Simulation summary

With HSE06 hybrid DFT, we obtain for Cl on C's site next to N on C's site in 4H-SiC [P63mc] (4H polytype, charge -1, spin 1/2, on the hexagonal site of C and the hexagonal site of C, about C1 symmetry, nucleus: Si with 4 C at 1.88 to 1.89 Å, 2.68 Å from the atom with the most spin) (remark: rough, as it's sensitive to the k-mesh; the isotropic part lacks core polarization) a principal ²⁹Si hyperfine value (smallest in size) of -28.3 MHz, a principal ²⁹Si hyperfine value (middle in size) of -28.4 MHz and a principal ²⁹Si hyperfine value (largest in size) of -32.7 MHz. Calculations on interstitial Fe paired with an Au substitutional in Si (charge -1, spin 2, about Cs symmetry, nucleus: Si with 4 Si at 2.34 to 2.41 Å and 1 Fe at 2.57 Å, 2.57 Å from the atom with the most spin) with HSE06 hybrid DFT (remark: the ground state is unsure; the isotropic part lacks core polarization) yield a principal ²⁹Si hyperfine value (smallest in size) of -5.40 MHz, a principal ²⁹Si hyperfine value (middle in size) of -6.44 MHz and a principal ²⁹Si hyperfine value (largest in size) of -7.35 MHz. With HSE06 hybrid DFT, we obtain for Si on the Hf site paired with F on the O site in hafnon (HfSiO4) (charge +2, spin 1/2, about C1 symmetry, nucleus: Si with 5 O at 1.69 to 1.93 Å and 1 Si at 2.52 Å, part of the defect, 3.15 Å from the atom with the most spin) (remark: the isotropic part lacks core polarization) a principal ²⁹Si hyperfine value (smallest in size) of 0.22 MHz, a principal ²⁹Si hyperfine value (middle in size) of 1.25 MHz and a principal ²⁹Si hyperfine value (largest in size) of 1.48 MHz. With HSE06 hybrid DFT, we obtain for Ti on the Si site paired with P on the Si site in β-Si3N4 [P6_3/m, no. 176] (charge -2, spin 1/2, about C1 symmetry, nucleus: Si with 4 N at 1.68 to 1.75 Å, 3.1 Å from the atom with the most spin, the higher in isotropic coupling's size of 2 such) (remark: the isotropic part lacks core polarization) a principal ²⁹Si hyperfine value (smallest in size) of -25.2 MHz, a principal ²⁹Si hyperfine value (middle in size) of -25.6 MHz and a principal ²⁹Si hyperfine value (largest in size) of -29.8 MHz. With HSE06 hybrid DFT, we obtain for Au on Si's site in zinc-blende SiGe [F-43m] (an ordered alloy, charge +1, spin 1, about C1 symmetry, nucleus: Si with 4 Ge at 2.39 to 2.40 Å, 3.96 Å from the atom with the most spin) (remark: the ground state is unsure; the isotropic part lacks core polarization) a principal ²⁹Si hyperfine value (smallest in size) of -1.67 MHz, a principal ²⁹Si hyperfine value (middle in size) of -1.82 MHz and a principal ²⁹Si hyperfine value (largest in size) of -8.04 MHz.